PET-OMat-S (machine-learned potential) run on ordered In0.5Sc0.5N in #160 finished: c44 = 36.74 GPa, νH = 0.334, longitudinal sound velocity vl (polycrystalline) = 6.125 km s⁻¹, polycrystalline shear wave velocity = 3.060 km s⁻¹, ΘD (elastic) = 411.1 K